DFT results

InGaZnO₄ (amorphous, low density, 4.75 g/cm³), O atom (bonded to 2 In, 1 Ga and 1 Zn; 3.04 Å from the defect) at interstitial H (charge +1; as a hydroxyl; nearest metals Zn at 2.3 Å, Zn at 2.4 Å, In at 2.6 Å, Zn at 2.7 Å and Ga at 2.9 Å); r2SCAN (remark: such values missed their lab check; a learned potential made the glass); ¹⁷O quadrupolar coupling constant C_Q: 3.92 MHz; quadrupolar asymmetry: 0.16